When SrH4O3 [Pmc21] (-0.8% biaxial strain in the (100) plane) is calculated with PBE+D3(BJ), the calculated electronic band gap is 4.46 eV.
When CaZnO2 [P3m1, trigonal] (biaxially strained by -3% in the (11-20) plane) is calculated with hybrid DFT (HSE06), the calculated electronic band gap is 3.26 eV.
When Sc2InN3 [Immm, orthorhombic] ([100]–[010] shear strain: +6.75%) is calculated with DFT (LDA), the calculated electronic band gap is 0.88 eV.
When NiCuAl2 [P4/mmm, tetragonal] (biaxially strained by -2% in the (001) plane) is calculated with DFT-PBE, the calculated electronic band gap is 0.00 eV.
We ran r2SCAN+rVV10 on ordered Zr0.5Ti0.5N [Cmmm, orthorhombic] (biaxially strained by +1% in the (010) plane) and found that its calculated electronic band gap is 0.00 eV.
When In5Al2As5Sb2 [R3m, rhombohedral] is calculated with DFT (r2SCAN), the calculated electronic band gap is 0.00 eV.
We ran PBE+D3(BJ) on ReWS3Se [P3m1, trigonal] and found that its calculated electronic band gap is 0.00 eV.
When InN [P63/mmc] is calculated with hybrid DFT (HSE06), the calculated electronic band gap is 0.00 eV. Measurements on InN (P63mc) find a band gap of 0.7 eV (approximate).